{"compound": "SiH adsorbed on the Rh (100) facet", "method": "rev-vdW-DF2", "remark": "this method missed its lab check", "formation energy relative to SiH4(g) and H2(g) [eV]": -2.55}
{"compound": "RuO(OH) adsorbed on Al/Ru-terminated RuAl(110)", "method": "r2SCAN+rVV10//rev-vdW-DF2", "remark": "the same calculation in rev-vdW-DF2 missed its lab check; the slab's lower magnetic state isn't used", "formation energy relative to Ru(s), H2O(g) and H2(g) [eV]": 0.24}
{"compound": "CHCHC adsorbed on O-precovered Ru(0001) with 9.8 O atoms per nm²", "system": "1.02 nm² cell", "method": "r2SCAN+rVV10//rev-vdW-DF2", "remark": "the same calculation in rev-vdW-DF2 missed its lab check on clean surfaces", "formation energy relative to CH4(g) and H2(g) [eV]": 4.08, "coverage-induced change in adsorption energy from the clean surface (positive if weaker) [eV]": 1.26}
{"compound": "O2 as a molecular interstitial in an amorphous oxide with cation composition In:Ga = 1:5", "system": "at a site beside a void where it rests at charge 0 as a triplet O2 molecule, with O bonded to no metal, and O bonded to no metal, Fermi level at the conduction band minimum, against O2 gas", "method": "HSE06 (relaxed in HSE06)", "remark": "a learned potential made the glass; not checked against measurements, and a related check on crystals missed; without dispersion; one site in one model", "E_form, charge state 0 [eV]": 0.69, "E_form, charge state -1 [eV]": 0.17, "E_form, charge state -2 [eV]": -0.81}
{"compound": "interstitial H atom near the interface of a GeO2 layer on Ge(110)", "system": "7.7 Å into the Ge from interface 1, bonded to 2 Ge at charge +1, bonded to 1 Ge at charge -1, Fermi level at the VBM of Ge, against H2 molecules", "method": "HSE", "remark": "one site in one model; not checked against measurements", "E_form(q = +1) [eV]": 1.26, "E_form(q = 0) [eV]": 1.93}
{"compound": "Al on Si's site near the interface of SiO2 on the polar faces of 4H-SiC", "system": "0.6 Å into the 4H-SiC from interface 1, the Si face, (0001), of 4H-SiC against SiO2, at a site bonded to 3 C + 1 O, Fermi level at the VBM of 4H-SiC, against fcc Al and Si", "method": "r²SCAN", "remark": "one site in one model; not checked against measurements", "E_form(q = 0) [eV]": 1.41, "E_form(q = -1) [eV]": 1.52}
{"compound": "CF3C(O)CHC(CF)O adsorbed on Al/Cu-terminated η2-CuAl(001) (axes b < c < a)", "method": "optB88-vdW//rev-vdW-DF2", "remark": "the same calculation in rev-vdW-DF2 missed its lab check", "formation energy (gas-phase reference states: H2O, CH4, HF, H2) [eV]": 6.31}
{"compound": "O interstitial in amorphous Ga-Zn-O (Ga:Zn = 1:5)", "system": "at a site where it rests at charge 0 as a peroxide ion, with O bonded to Zn at 2.02 Å, Zn at 2.03 Å, Zn at 2.10 Å, and O bonded to Zn at 1.96 Å, Zn at 2.16 Å, Fermi level at the conduction band minimum, against ½O2", "method": "r²SCAN", "remark": "a learned potential made the glass; not checked against measurements, and a related check on crystals missed; a single hole may be bound too weakly; one site in one model; includes a lasting rearrangement of the glass", "E_form, charge state -1 [eV]": -0.36}